Calculated properties

Formula; Symmetry; Case; experiment; Functional; Remark; E_surf [J/m2]
C1 Ga1 Nb2; P6_3/mmc; (10-10) slab, 8.0-Å-thick slab; -; MACE-MPA-0 (machine-learned potential); -; 2.31
B2 TiRu; Pm-3m; (110) slab, 12.9-Å-thick slab; -; r2SCAN+rVV10; doubtful: it includes the strain energy of another functional's geometry; 3.09
ordered Cd0.5Hg0.5S; P3m1; (11-20) slab, 6.2-Å-thick slab; -; PW91; doubtful: it includes the strain energy of another functional's geometry; 0.25
Ag2 Ba1 S4 Ti1; I222; (010) slab, 7.0-Å-thick slab; -; LDA; -; 0.33
ordered Rb0.5Na0.5LiO; Pmn2_1; (100) slab, 5.2-Å-thick slab; -; PET-MAD-S 1.6 (machine-learned potential); -; 0.48
ordered Ga0.4Al0.6Sb; Cm; (11-20) slab, 8.7-Å-thick slab; -; vdW-DF-cx; doubtful: it includes the strain energy of another functional's geometry; 0.68
Ta; Im-3m; (001) slab, 14.8-Å-thick slab; Ta (bcc, Im-3m): mean surface energy 2.8 J/m²; PBEsol; -; 2.78
NaCl-type SrO; -; (001) slab, 15.4-Å-thick slab; -; PBE+D4; doubtful: it includes the strain energy of another functional's geometry; 0.65
Ag1 Pt2 Zn1; P4/mmm; (110) slab, 8.1-Å-thick slab; -; PET-MAD-S 1.6 (machine-learned potential); -; 1.57
WMo3N4; P-6m2; (11-20) surface, 7.1 Å film; -; PET-OMat-S (machine-learned potential); -; 2.17
Pt3Au2Cu; C2/m; (100) surface, 4.3 Å film; -; BLYP; doubtful: it includes the strain energy of another functional's geometry; 1.11
Al12 Mo1; Im-3; (001) slab, 3.8-Å-thick slab; -; PBE; -; 1.20
rutile SnO2; P4_2/mnm; (100) slab, 11.9-Å-thick slab; -; LDA; doubtful: it includes the strain energy of another functional's geometry; 1.56
O2 Si1; I4_1/amd; (100) slab, 3.5-Å-thick slab; O2 Si1 (phase not stated): mean surface energy 0.287 J/m² (surface free energy in vacuo); LDA; doubtful: it includes the strain energy of another functional's geometry; 1.26
Be3 O4 Zn1; Amm2; (010) slab, 6.8-Å-thick slab; -; PBE+D3; doubtful: it includes the strain energy of another functional's geometry; 3.71
rock-salt MgSe; Fm-3m; (001) slab, 10.9-Å-thick slab; -; PW91; doubtful: it includes the strain energy of another functional's geometry; 0.34
ordered Sc0.6In0.4N; Immm; (010) slab, 6.8-Å-thick slab; -; PBEsol; -; 1.10
Li1 Mg2 Pt1; Fm-3m; (110) slab, 9.0-Å-thick slab; -; PBEsol; -; 1.09
face-centered cubic Ti; -; (001) slab, 16.2-Å-thick slab; Ti (phase not stated): mean surface energy 1.7 J/m² (high temperature, printed temperature unit doubtful); PBE; doubtful: it includes the strain energy of another functional's geometry; 1.59
ordered CuCl0.5I0.5; Pmc2_1; (010) slab, 7.0-Å-thick slab; -; PET-OMAD-S (machine-learned potential); -; 0.00
Cd1 Na1 Sb1; Pnma; (010) slab, 11.8-Å-thick slab; -; PBEsol; -; 0.43
Li2 Nb1 O6 Sb1; R-3; (11-20) slab, 10.3-Å-thick slab; -; PBEsol; -; 1.25
Co1 Pt1 Si4; R-3m; (11-20) slab, 7.8-Å-thick slab; -; LDA; doubtful: it includes the strain energy of another functional's geometry; 1.74
Ca2ZnN2; I4/mmm; (110) surface, 10.0 Å film; -; PBEsol; -; 0.66